DFT results

We ran PET-OMat-S+D3(BJ) (machine-learned potential) on bismuthinite (Bi2S3) (space group Pnma) (remark: without LO-TO splitting) and found that its ω_max(Γ) is 296 cm⁻¹.

When rock-salt BaTe (space group Fm-3m) is calculated with PBEsol (remark: without LO-TO splitting), the ω_max(Γ) is 96 cm⁻¹.

When Nb3Pd (space group Pm-3n) (in the unit cell of V3Pd) is calculated with PBEsol (remark: without LO-TO splitting), the ω_max(Γ) is 347 cm⁻¹.

When Hf2ZrGa3 (space group Cmmm) (biaxial ε_∥ = +0.75%, (001) plane) is calculated with HSE06 (remark: without LO-TO splitting), the ω_max(Γ) is 218 cm⁻¹.